[r²SCAN+rVV10] Mo(110) with adsorbed WCl5 and no other surface species or termination layer, molecularly adsorbed at 0.89 per nm² (remark: at best metastable, as a reacted form is lower in r2SCAN+rVV10): net Bader charge on the adsorbate = -1.69 e, work function change on adsorption = 0.69 eV, magnitude of the adsorbate's Hirshfeld spin moment = 0.67 μB
[r²SCAN+rVV10] PH3 adsorbed on bare monoclinic HfO2(001), coverage 0.95 per nm², intact (remark: the surface is metastable, as it has a lower form): net Bader charge on the adsorbate = 0.08 e, vacuum level shift on adsorption = -0.69 eV
[rev-vdW-DF2] RhCl(PF3)2 adsorbed on Rh(111) precovered with 2.5 Cl per nm², 1.57 nm² cell (remark: it may split as it lands): net Bader charge on the adsorbate = -0.31 e, work function change on adsorption = 0.24 eV, highest harmonic wavenumber of the adsorbate = 846 cm-1
[rev-vdW-DF2] CHOH adsorbed on the Co/Si-terminated CoSi(100) surface: net Bader charge on the adsorbate = -0.73 e, work function change on adsorption (one adsorbate per 1.17 nm²) = -0.07 eV, highest harmonic wavenumber of the adsorbate = 3300 cm-1